First-principles data

| formula | space group | case | functional | remark | result | experimental value |
|---|---|---|---|---|---|---|
| pyrochlore calcium pyrotantalate | - | - | r2SCAN-L | - | calculated max. energy gap near E_F 2.469 eV; calculated gap between the highest occupied and lowest unoccupied levels 2.469 eV | - |
| AgAlGaNaO4 | I-4 | - | PBEsol | - | C44 51.26 GPa; largest normal-mode wavenumber at the simulation cell's Brillouin-zone center 751.2 cm^-1; Hill-averaged Poisson ratio 0.351; polycrystalline longitudinal elastic wave velocity v_l 5.544 km s⁻¹; S-wave velocity of the polycrystalline material 2.656 km s⁻¹; Debye temperature (elastic) 379.9 K | - |
| AlAs2Ga7Sb6 | Cm | neutral vacant arsenic site (Va_As) (next to 4 Ga), 32-atom supercell, referenced to the pure elements | PBEsol | - | ΔE_f 2.6 eV | - |
| SiC (carborundum) | Amm2 | - | MACE-MPA-0 (machine-learned potential) | - | E_f 0.2 eV atom⁻¹ | SiC (3C, F-43m): formation enthalpy = -62.7 kJ/mol (298 K) |
| Ga6InP3Sb4 | Cm | neutral vacant phosphorus site (Va_P) (site 1 of 3), 42-atom supercell, referenced to the pure elements | optPBE-vdW | doubtful: it includes the strain energy of another functional's geometry | ΔE_f 2.3 eV | - |
| MgY4AuZn2 | R-3m | - | HSE06 | - | density of electronic states g(E) within roughly 0.4 eV on either side of the Fermi level 0.569 states/eV per atom | - |
| Ge2MoSi2W(110) surface | P4/mmm | film thickness 9.2 Å | HSE06 | - | vacuum work function 4.3 eV | - |
| Ga3Al3P5As | P2 | neutral P-on-Al antisite (next to 1 As and 3 P), 24-atom cell | HSE06 | - | calculated gap between the highest occupied and lowest unoccupied levels 0.000 eV | - |
| Cu2LaMg6 | P4/mmm | gold substituting for magnesium (Au_Mg) (site 2 of 3), 1 out of 24 | HSE06 | - | density of electronic states g(E) within roughly 0.4 eV on either side of the Fermi level 0.450 states/eV per atom | - |
| Ba3LaO4 | I4/mmm | (100) surface, 10.7 Å film | HSE06 | - | vacuum work function 2.6 eV | - |
| CN5Ta5V | P3m1 | tin substituting for vanadium (Sn_V), 1 out of 4 | MACE-MPA-0 (machine-learned potential) | - | substitution energy 4.1 eV | - |
| BaCaSr4(110) surface | P4/mmm | film thickness 13.3 Å | vdW-DF3-opt2 | doubtful: it includes the strain energy of another functional's geometry | specific surface energy 0.4 J/m² | - |
| AlNiPdTi | F-43m | - | PBEsol | - | density of electronic states g(E) within roughly 0.4 eV on either side of the Fermi level 0.774 states/eV per atom | - |
| Heusler Fe2MnSi | - | zinc substituting for manganese (Zn_Mn), 1 out of 8 | MACE-MPA-0 (machine-learned potential) | - | substitution energy 1.0 eV | - |
| AlLa3O | Cmcm | - | r²SCAN | - | density of electronic states g(E) within roughly 0.2 eV on either side of the Fermi level 0.838 states/eV per atom | - |
| Ca2AuO2Br | R-3m | (11-20) surface, 9.4 Å film | PBEsol | - | CBM depth below vacuum 2.0 eV | - |
| AgAl2Mn | P4/mmm | iron substituting for manganese (Fe_Mn), 1 out of 8 | HSE06 | - | density of electronic states g(E) within roughly 0.4 eV on either side of the Fermi level 0.258 states/eV per atom; electron spin polarization in an energy window around E_F -1.16 %; net magnetic moment of the simulation cell (spin only) 26.3 Bohr magnetons; highest spin magnetic moment among all atomic sites 3.756 Bohr magnetons | - |
| Mn5Ga6 | Immm | (001) surface, 17.7 Å film | PBEsol | - | density of electronic states g(E) within roughly 0.2 eV on either side of the Fermi level 0.691 states/eV per atom; electron spin polarization in an energy window around E_F -38.75 %; highest spin magnetic moment among all atomic sites 3.396 Bohr magnetons | - |
| O7ScTi2Y | C2 | nitrogen substituting for oxygen (N_O) (site 3 of 4), 14.3% N-doped | LAK | - | net magnetic moment of the simulation cell (spin only) 1 Bohr magnetons; highest spin magnetic moment among all atomic sites 0.578 Bohr magnetons | - |
| CuP2Zr | P4/nmm | manganese substituting for copper (Mn_Cu), 1 out of 8 | SevenNet-l3i5 (machine-learned potential) | - | substitution energy -0.7 eV | - |
| CuNi4Sc | F-43m | neutral copper antisite on the nickel site (Cu_Ni), simulation box of 24 atoms | r²SCAN | - | density of electronic states g(E) within roughly 0.4 eV on either side of the Fermi level 0.870 states/eV per atom | - |
| AgCaCuNi3 | Amm2 | - | r²SCAN | - | D_calc 7.181 g/cc; mean NN distance 2.527 angstrom; average distance between Cu and its 6 nearest neighbours 2.488 angstrom; average distance between Ag and its 6 nearest neighbours 2.550 angstrom | - |
| In5Sb2PS3 | Pmm2 | - | PET-OMat-S (machine-learned potential) | - | E_f -0.3 eV atom⁻¹ | - |
| Y3Co2Ni | P4/mmm | (110) surface, 9.4 Å film | PBEsol | - | specific surface energy 1.4 J/m² | - |